trigonal SrGaSb (space group P3m1) was studied in BEEF-vdW, where its computed band gap equals 0.5 eV.
Ta4VN5 (space group P-6m2) was studied in PBEsol+DMFT, where its largest lasting moment of a d shell in the paramagnet equals 0.043 μB, its largest instantaneous moment of a d shell equals 1.685 μB and its mass enhancement of the quasiparticles equals 1.129.
Within AM05, orthorhombic Fe6Al3VSi2 (space group Cmmm) is found to have a density of states within about 0.4 eV of the Fermi level of 0.758 states/eV per atom.
Within r²SCAN, cubic CaYCuGa (space group F-43m) is found to have a lattice constant a of 7.091 Å, a density of 4.885 g/cm³ and a mean distance to the nearest neighbour of 3.071 Å.
rhombohedral ordered AlP0.4As0.2Sb0.4 (space group R3m) was studied in optB86b-vdW (remark: doubtful: it includes the strain energy of another functional's geometry), where its formation energy equals -0.4 eV per atom.
Within r²SCAN, tetragonal Sc2CoAg (space group P4/mmm) is found to have a density of states within about 0.2 eV of the Fermi level of 0.595 states/eV per atom, a mean Fermi velocity of 4.742 10⁵ m/s, a spin polarisation near the Fermi level of 19.01 % and a largest spin moment on one atom of 1.381 μB.
tetragonal Ti3Te2 (space group I4/mmm) was studied in r²SCAN+rVV10 (remark: doubtful: it includes the strain energy of another functional's geometry), where its formation energy equals -0.6 eV per atom.
Within HSE, monoclinic LiSnBr3 (space group P2_1/m) ([100]–[010] shear strain: +3.38%) is found to have a computed smallest direct gap of 3.531 eV.
orthorhombic sodium tetraselenophosphate (space group Pmn2_1) was studied in GGA-PBEsol, where its mean electronic relative permittivity equals 4.037 and its long-wavelength refractive index (mean over directions) equals 2.009.
2H-tantalum disulphide (+1.5% (0001) biaxial strain) was studied in r²SCAN+D3(BJ), where its lowest optical phonon at the zone centre (negative if imaginary) equals 25.84 cm⁻¹.
SrMgRh2Ge2 (space group P-3m1) was studied in AM05, where its density of states within about 0.2 eV of the Fermi level equals 0.541 states/eV per atom.
VO (space group R-3m) was studied in r²SCAN, where its density of states within about 0.2 eV of the Fermi level equals 0.672 states/eV per atom and its mean Fermi velocity equals 4.733 10⁵ m/s.
cubic LiTCB (space group P-43m) was studied in r²SCAN+D3(BJ)-ATM, where its lowest optical phonon at the zone centre (negative if imaginary) equals 64.50 cm⁻¹, its mean electronic relative permittivity equals 2.154, its long-wavelength refractive index (mean over directions) equals 1.468 and its birefringence (extraordinary less ordinary index) equals 0.000.
L11 CuNi (space group R-3m) was studied in DFT-LDA (remark: doubtful), where its density of states within about 0.4 eV of the Fermi level equals 1.178 states/eV per atom, its spin polarisation near the Fermi level equals -7.32 % and its largest spin moment on one atom equals 0.085 μB.
Ca2Pb3Bi2O2 (space group P-4m2) was studied in vdW-DF-cx, where its volume equals 26 Å³ per atom.
Within HSE, La2Zn3 (space group P-3m1) is found to have a density of states within about 0.2 eV of the Fermi level of 0.662 states/eV per atom.
Within HSE, cubic Au2Sb (space group Fm-3m) is found to have a volume of 23 Å³ per atom.
rhombohedral HfMo4 (space group R-3m) was studied in HSE, where its lowest optical phonon at the zone centre (negative if imaginary) equals 167.8 cm⁻¹.
WPtRh (space group P4/nmm) was studied in HSE, where its formation energy equals -0.1 eV per atom.
monoclinic ordered In0.75Al0.25As0.5Sb0.25P0.25 (space group Cm) was studied in PBEsol+D3(BJ), where its formation energy equals -0.1 eV per atom.
Within GGA-PBEsol, tetragonal Li2CdSiSe4 (space group I-4) is found to have a lowest optical phonon at the zone centre (negative if imaginary) of 52.28 cm⁻¹.
Within GGA-PBEsol, Mn2N (space group P63/mmc) (at 6 GPa) is found to have a computed band gap of 0.0 eV.
trigonal ZrRuBr6 (space group P31m) was studied in vdW-DF2, where its lowest optical phonon at the zone centre (negative if imaginary) equals 56.64 cm⁻¹.
Within rVV10, SrLaCuGa (space group F-43m) is found to have a density of states within about 0.2 eV of the Fermi level of 0.750 states/eV per atom and a mean Fermi velocity of 4.120 10⁵ m/s.
Within GGA-PBEsol, triclinic Ca2MgAl2Se6 (space group P1) (remark: doubtful: the cell and its end members may not have kept one structure) is found to have an energy of mixing from Mg3Al2Se6 and Ca3Al2Se6 in the R3 structure of 28.31 meV/atom.
MgZn4O5 (space group I-4m2) was studied in GGA-PBEsol (remark: doubtful), where its mean electronic relative permittivity equals 4.664 and its long-wavelength refractive index (mean over directions) equals 2.160.
Within HSE, rhombohedral Rb3LuCl6 (space group R-3) (remark: doubtful: two programs disagree under PBEsol) is found to have a computed smallest direct gap of 6.487 eV.
Within r²SCAN, cubic K2TaRuO6 (space group Fm-3m) (remark: doubtful: the cells may be in different spin or electronic states, so their differences needn't come from the stated change) is found to have a density of states within about 0.2 eV of the Fermi level of 0.173 states/eV per atom.
monoclinic lithium manganese dioxide was studied in r²SCAN (remark: not the ground state), where its magnetic moment equals 1.0 μB per atom.
orthorhombic platinum digermanide (space group Pnnm) (-1% (001) biaxial strain) was studied in GGA-PBEsol, where its lowest optical phonon at the zone centre (negative if imaginary) equals 72.96 cm⁻¹.
Within HSE, rock-salt zinc monosulfide (space group Fm-3m) is found to have a highest zone-centre vibration of the computed cell of 270.4 cm⁻¹.
Within HSE, monoclinic PbBr3 (space group C2/m) ([100]–[010] shear strain: +1.12%) is found to have a computed band gap of 2.8 eV.